Computed values

Within r2SCAN, InZnCsTe3 [Pmn2_1] is found to have a density of 5.03 g/cm^3, a ΔE vs. competing phases of 101 meV atom⁻¹ and an E_coh of 2.61 eV/atom.

CaCl2-type CaBr2 [Pnnm] was studied in r2SCAN (remark: without LO-TO splitting), where its maximum zone-center phonon frequency (no LO-TO splitting) equals 211 cm-1.

SrK3B5O10 [P-1] was studied in r²SCAN+rVV10, where its static εr equals 5.7.

BeOsRuO [Pmc2_1] was studied in r2SCAN, where its mean atomic volume equals 10.5 A^3/atom.